Computed values

Pcca BiGaO3(001) on F-43m GaAs(110) by r²SCAN+rVV10 with HSE06 band edges => valence band step from GaAs to BiGaO3 -2.28 eV, conduction band step from GaAs to BiGaO3 -0.642 eV
C2/c BiO2(111) on P41212 TeO2(110) by r²SCAN+rVV10 with HSE06 band edges => valence band step from TeO2 to BiO2 -0.877 eV, conduction band step from TeO2 to BiO2 -2.69 eV
Nb2Se9(001) on K2PtS2(001) by r²SCAN+rVV10 with HSE06 band edges => valence band step from K2PtS2 to Nb2Se9 0.0298 eV, conduction band step from K2PtS2 to Nb2Se9 -0.887 eV
KBr(100) on NaF(100) by r²SCAN+rVV10 with HSE06 band edges => valence band step from NaF to KBr 2.03 eV, conduction band step from NaF to KBr -1.29 eV